crystal; symmetry; system; functional; calculated minimum vertical band gap [eV]
Cd2HfSnO6; No. 146; +1.5% biaxial strain in the (0001) plane; PBEsol; 1.830